Calculated properties

Formula  Space group  Theory  Computed VBM–CBM gap [eV]
GeSiO4  P2221, no. 17  HSE06  6.52